Computed values

N/a-Al₂O₃ (bare surface), coverage 0.90 per nm² | r²SCAN+rVV10 (remark: one small patch, and a learned potential made the glass) | shortest bond length between an N atom of the adsorbate and an Al atom of the surface 1.85 angstrom | shortest bond length between an N atom of the adsorbate and an O atom of the surface 1.50 angstrom
Q³ α-cristobalite SiO₂(101) surface (4.9 SiOH nm⁻²), band of the C-O stretch of CO bonded to Ru (the higher in wavenumber of 2 such; one mode per cell) at the reacting site after the step O-H* + RuCpEt(CO)2 → O-Ru(C5H5)(CO)2* + C2H6, 1.6 nm² cell | r²SCAN+rVV10 (remark: the product may have lower forms) | mean bond distance of the stretching bonds 1.148 angstrom | Cartesian interatomic force constant along the bond 102.3 eV/Å²
gas-phase dissociative ionization e⁻ + Hdmamp → (CH3)2NCH2C(CH3)2 + OH⁺ + 2 e⁻, parent molecule: 1-dimethylamino-2-methyl-2-propanol | CCSD(T)//ωB97X-D3(BJ) | Eth (thermochemical, 0 K) 16.99 eV
GaN, Cd-P pair (Cd_Ga–P_N), charge 0, spin 1/2, about Cs symmetry, nucleus: N with 4 Ga at 1.94 to 1.96 Å, 3.17 Å from the atom with the most spin, mean of 2 alike | HSE06 | nitrogen-14 hyperfine interaction tensor eigenvalue closest to zero 3.79 MHz | principal component of A(¹⁴N) with the second-largest magnitude 3.80 MHz | ¹⁴N hyperfine A-tensor eigenvalue with the largest absolute value 11.3 MHz | core-polarization contribution to the ¹⁴N isotropic hyperfine coupling constant -2.47 MHz
(100) face of silicon, 2×1 reconstructed and covered with one chlorine per dimer atom, after 0.8 chlorine atoms per square nanometer are swapped for fluorine, recoil ejection of SiF from the surface, kick along the outward normal to the group SiF as a whole, which has 3 Si-Si bonds to the surface and whose Si lies 1.95 Å below the highest atom, 1.18 nm² cell at 0 K | r2SCAN (remark: Bader's method divides the host's own bonds unreliably) | initial Bader charge of the Si recoil atom 0.83 e | average QTAIM charge of the Si atoms directly bonded to it before the impulse 0.26 e
wurtzite AlN in P63mc, Cr on Al's site, charge -2, spin 5/2, about C3v symmetry, nucleus: Al with 4 N at 1.88 to 1.89 Å, 5.1 Å from the atom with the most spin | PBEsol on HSE06 geometries | ²⁷Al quadrupolar coupling constant -0.54 MHz | Voronoi atomic spin population ρ 0.005 electrons
Mn-substituted ZnO (P63mc, Zn-site dopant fraction 6.25%, dopant concentration 2.6×10²¹ cm⁻³), periodic array of neutral dopants, at the undoped r2SCAN lattice, no spin-orbit coupling | TASK on r²SCAN geometries (remark: not checked against measurements; the valence band edge is ill-defined) | majority-spin VB edge shift (doped − undoped), lowest split level -0.186 eV | spectral weight of the lowest majority-spin VBM-derived level 11 % | change in energy with doping of the next-to-lowest level split from the top of the valence band, for majority spin -0.112 eV | spectral weight of the 2nd-lowest sublevel of the split VB edge for majority spin 54 % | majority-spin doping shift of the third-lowest VBM split level 0.940 eV | spectral weight of the third-lowest level into which the valence band edge splits, majority spin 27 %
amorphous In-Zn oxide (In:Zn = 1:5), O atom (bonded to 2 In and 1 Zn at 1.92 to 2.14 Å), defect-free, quenched sample 6 | LAK on r²SCAN geometries (remark: such values missed their lab check; a learned potential made the glass; the sign means little, as η is near 1) | ¹⁷O quadrupole coupling constant (C_Q) 3.20 MHz
rhombohedral BaTiO₃, interstitial Pt atom | DD-RSH-CAM (remark: a lower state may be missing; spin-orbit coupling matters here, and is left out; less sure for a partly filled d or f shell; this method missed its lab check) | (+4/+3) level relative to the valence band maximum 1.11 eV | (+4/+3) level's depth below the conduction band minimum 4.08 eV | (+3/+2) level relative to the valence band maximum 1.37 eV | (+3/+2) level's depth below the conduction band minimum 3.82 eV | (+2/+1) level relative to the valence band maximum 3.89 eV | (+2/+1) level's depth below the conduction band minimum 1.30 eV
Cu in Fm-3m, cleavage through a sheet of Ge on Cu sites in the (100) plane, 3.92 Ge per nm² or 1 per 4 primitive cells of the plane, neutral cell, cut between atomic planes 1.79 Å apart | r2SCAN | cohesive stress at a rigid separation of 2.2 Å 4.07 GPa
elementary step Ta(HI)(NH)I₄(ad) → Ta(NH)I₄(ad) + HI(ad) on ε-TaN(101̄1) terminated by N atoms | r²SCAN+rVV10//rev-vdW-DF2 (remark: this method puts whole depositions too far uphill) | ΔEr (each adsorbed species calculated separately) -3.07 eV
Mo-site vacancy at the Mo/Si-terminated (103) facet of MoSi₂ (C11b), ideal cut | RPBE (remark: not checked against measurements; uses lower magnetic states in which it wasn't relaxed; this ideal face wouldn't be stable in equilibrium; may not be converged with the cell's size) | effective formation energy (stoichiometric bulk reference, 300 °C) -0.34 eV
C_Si near the SiO₂/4H-SiC heterointerface, model 3 with both polar faces, 3.2 Å into the 4H-SiC from interface 1, the Si face, (0001), of 4H-SiC against SiO2, at a site bonded to 4 C | HSE06 (remark: one site in one model; shallow levels aren't counted) | lowest-formation-energy charge state with the Fermi level at the valence band edge of 4H-SiC 1 e | thermodynamically stable charge state with the Fermi level at the 4H-SiC CBM -1 e
clean Ir(111) single-crystal surface, ordered monolayer of the sulfonic acid C4H10O3S (R-SO3H → RSO3* + ½ H2, R = butyl), 4.49 molecules per nm², 2 per cell | optB88-vdW on rev-vdW-DF2 geometries (remark: not checked against measurements; a thicker slab probably binds a little more strongly) | average reaction energy per adsorbate (uncoated surface and gas as reference, negative = favourable) -1.41 eV
monolayer hexagonal BN, reaction H2O → OH* + H* (dissociative adsorption), 1.35 nm² cell | r²SCAN+rVV10 | change in the outward cell dipole on forming the adsorbed products, relative to the surface before the step -0.04 e Å
Ge(100)-2×1 with both atoms of every dimer capped by a single H, reaction Ge-H* + Zr(NMe2)4 → Ge-Zr(NMe2)3* + HNMe2 (ligand exchange on a hydrogen-ended surface), 1.28 nm² cell | rev-vdW-DF2//r²SCAN+rVV10 (remark: not checked against measurements) | activation energy with respect to the adsorbed reactant 0.17 eV | ETS − E(separated reactants) -0.44 eV | backward barrier from the adsorbed products 0.53 eV | overall kinetic barrier for reaction and desorption (largest cumulative climb between any state and a later one) 0.44 eV
amorphous In-Ga-Zn oxide (In:Ga:Zn = 2:3:1), Zn atom (bonded to 4 O; 2.91 Å from the defect) at an O vacancy holding one H (charge -1; as H on metal; the missing O was bonded to 2 In and 1 Ga; nearest metals In at 1.6 Å, Ga at 2.4 Å, In at 2.4 Å, Ga at 2.8 Å and Zn at 3.1 Å) | HSE06 on r²SCAN geometries (remark: such values missed their lab check; a learned potential made the glass; metals trap two of the electrons, and in HSE06 such forms are almost never as stable as charge +1) | ⁶⁷Zn quadrupolar coupling constant C_Q 11.5 MHz
GaAs, Si-vacancy pair (Si_As–Va_As), net spin 1 μB at charge -1 and 0 μB at charge -2, in a metastable form at charge -1 | HSE06 + one-dimensional multiphonon theory (remark: one charge is never the lowest (negative U); the pair isn't bound at some charges; one vibration describes it poorly; such values missed their lab check badly, and real capture can be far faster) | direct multiphonon electron capture cross-section at 300 K, charge state -1 2.5e-15 cm² | direct multiphonon electron capture cross-section at 150 K, charge state -1 1.3e-15 cm² | direct multiphonon electron capture cross-section at 450 K, charge state -1 2.8e-15 cm² | direct multiphonon electron capture coefficient at 300 K for the defect in charge state -1 1.2e-07 cm³/s | local Arrhenius activation energy of the electron-capture cross-section σn at about 300 K, trap charge -1 before capture 0.01 eV
Ru in place of one Si atom in the top plane of the Ni/Si-terminated NiSi(010) surface, axes b < a < c, Ru relaxes off the site | rev-vdW-DF2 (remark: a host atom moved far off its site) | z(Ru) − z(top atoms of clean surface) 0.34 angstrom | displacement Δr of Ru from its nominal lattice site 0.85 angstrom | nearest Ru–Si separation 2.38 angstrom | nearest Ru–Ni separation 2.48 angstrom | QTAIM charge of Ru -0.44 e | maximum relaxation distance of any host atom 1.42 angstrom
loss of one H atom from adsorbed CH₃CH₂I to the Rh(111) surface, leaving CH₃CHI* and H*, at a CH₂CHCH₂ precoverage of 3.0 per nm², 1.01 nm² cell | RPBE//rev-vdW-DF2 (remark: the layer rearranges into a higher form than its reference, and a lower one may exist; an adsorbed state may be short-lived; the barrier may be too high, as the path starts above the reactants' lowest state) | reverse activation energy relative to the separately adsorbed products 0.31 eV
4H-SiC in P6₃mc, No. 186, S-F pair (S_C–Fᵢ), 4H polytype, charge 0, spin 1/2, on the hexagonal site of C, about Cs symmetry, nucleus: Si with 4 C at 1.88 to 1.92 Å, 5.79 Å from the atom with the most spin | DD-PBE0 on HSE06 geometries (remark: probably depends on the cell's size; a mean over unlike nuclei or directions) | Voronoi atomic spin population ρ 0.010 electrons
F_O in amorphous In-Zn oxide (In:Zn = 1:2) | HSE06 (relaxed in HSE06) (remark: a learned potential made the glass; not checked against measurements; a lower hop is often missed; one hop doesn't show how mobile it is) | σ(Ea) over sites, lowest single hop of F, q = +1 0.70 eV
2H-MoTe₂ (P63/mmc) with a substitutional Nb_Mo density of 5.4×10²⁰ cm⁻³ (4.17% of the Mo sublattice), bulk layered crystal, periodic array of neutral dopants, at the undoped r2SCAN+rVV10 lattice, no spin-orbit coupling | LAK on r²SCAN+rVV10 geometries (remark: not checked against measurements) | doping-induced valence band edge shift (aligned at the host cores) 0.050 eV | band-unfolding weight of the VBM state 97 % | proportion of the VBM wavefunction residing on Nb 3.1 % | doping-induced conduction band edge shift (aligned at the host cores) 0.025 eV | conduction-band-edge spectral weight after doping 98 % | percentage contribution of niobium to the conduction band minimum (CBM) 1.0 %
low-density non-crystalline InGaZnO₄ (mass density 5.53 g/cm³), Zn atom (bonded to 4 O; 3.98 Å from the defect) (the lower in coupling of 2 such) at an O vacancy holding one H (charge -1; as H on metal; the missing O was bonded to 1 Ga and 2 Zn; nearest metals Zn at 1.2 Å, Zn at 1.8 Å, Ga at 1.9 Å, Zn at 3.3 Å and Ga at 3.8 Å) | r2SCAN (remark: such values missed their lab check; a learned potential made the glass; it may ionize in a larger cell; metals trap two of the electrons, and in HSE06 such forms are almost never as stable as charge +1) | ⁶⁷Zn quadrupolar coupling constant C_Q -21.2 MHz | ηQ 0.13
zinc-blende SiGe, Ga-H pair (Ga_Si–Hᵢ), an ordered alloy, charge -1, spin 1/2, about Cs symmetry, nucleus: Ge with 4 Si at 2.39 to 2.40 Å, 5.8 Å from the atom with the most spin, mean of 2 alike | DD-PBE0 on HSE06 geometries (remark: this charge is never the stable one; probably depends on the cell's size; the isotropic part lacks core polarization) | isotropic hyperfine coupling A_iso of the ⁷³Ge nucleus -18.0 MHz | ⁷³Ge axial hyperfine parameter b (defined by A∥ = a + 2b) -0.22 MHz
Hf-site Zn near the a-HfO₂/a-In₃GaZn₂O₈ interface, 5.4 Å into the amorphous HfO2 from interface 1, at a site bonded to 6 O | HSE06 (remark: one site in one model) | net magnetic moment (spin only) in charge state 0 0.00 Bohr magnetons | shortest bond length of the Zn atom, to O, charge state 0 1.988 angstrom | IAO atomic charge of Zn for the defect in charge state 0 1.53 e
amorphous InZnO_x (In/Zn = 2/1), O atom (of a hydroxyl; neighbours In at 2.11 Å (which has 5 O), In at 2.28 Å (6 O); H at 0.994 Å; 0.99 Å from the defect) at interstitial H (charge +1; as a hydroxyl; nearest metals Zn at 2.5 Å, In at 2.6 Å, In at 2.6 Å, Zn at 2.7 Å and In at 2.8 Å), 1 eV broadening, energy scale calibrated to ZnO's measured peak | r²SCAN with half a core hole (remark: such values missed their lab check; a learned potential made the glass) | X-ray absorption onset E_onset at the O K edge (0.25 Mb criterion) 532.52 eV | centroid energy of the O K-edge absorption spectrum between 528 and 548 eV 539.73 eV | oxygen K-edge absorption peak energy (1st of 2 peaks) 534.4 eV | O K-edge XAS peak position (peak 2 of 2) 539.9 eV
ScAl in Pm-3m, Ir migration by the vacancy mechanism, on Al's site, paired with a vacancy of Al | r2SCAN (remark: not checked against measurements) | binding energy of the solute–vacancy pair (positive values mean binding) 0.33 eV
monoclinic HfO₂, F-S pair (F_O–S_O), charge 0, spin 1/2, on the O site with 3 Hf at a mean 2.08 Å and the O site with 3 Hf at a mean 2.08 Å, about C1 symmetry, nucleus: Hf with 6 O at 2.03 to 2.32 Å and 1 S at 2.40 Å, 4.45 Å from the atom with the most spin | HSE06 (remark: this charge is never the stable one) | Voronoi atomic spin population ρ 0.006 electrons | atomic d spin population ρd (PAW sphere) 0.005 electrons
ZrN in Fm3̄m, No. 225, K diffusion via vacancies, on Zr's site, paired with a vacancy of Zr | PBEsol on r²SCAN geometries (remark: not checked against measurements) | binding energy of the solute–vacancy pair (positive values mean binding) 0.03 eV
clean Al(111) single-crystal surface, ordered monolayer of the carboxylic acid C12H24O3 (R-COOH → RCOO* + ½ H2, R = 11-hydroxyundecyl), 4.15 molecules per nm², 2 per cell | optB88-vdW on rev-vdW-DF2 geometries (remark: this kind of calculation missed its lab check; such changes were mostly too negative; noisy by about 0.05 eV; a thicker slab binds a little more weakly) | work function change upon coating -2.22 eV
the reaction Al(CH3)3* → Al(CH3)2* + CH3* on Al/Sc-terminated Al3Sc(111) precovered with 5.2 I per nm², 1.16 nm² cell | optB88-vdW//rev-vdW-DF2 (remark: this method puts whole depositions too far uphill; the layer rearranges into a higher form than its reference, and a lower one may exist) | ΔEr (each adsorbed species calculated separately) -0.14 eV